DFT results

We ran DFT-r2SCAN on Rh3Tl4 (space group R-3m) and found that its R at 589 nm is 50.33 %, its index of refraction at 589 nm is 2.956, its extinction coefficient at 589 nm is 2.855, its index of refraction at 193 nm is 1.138 and its extinction coefficient at 193 nm is 1.989.